## (101) surface of α-cristobalite SiO₂ with 4.9 Q³ silanols/nm², band of the O-H stretch of hydrogen-bonded OH bonded to Si (2 modes per cell) at the reacting site before the step Hf-O-H* + GaMe3 → Hf-O-GaMe2* + CH4 (earlier: HfCl4 binds at O-H and loses Cl as HCl, then H2O replaces the grafted group's Cl with OH, releasing HCl (three times)), in-plane cell area of 1.6 nm²
r2SCAN+rVV10 results
average interatomic distance in the bonds that stretch: 0.983 Å
Cartesian interatomic force constant along the bond: 39.5 eV/Å²
H···O hydrogen bond distance: 1.77 Å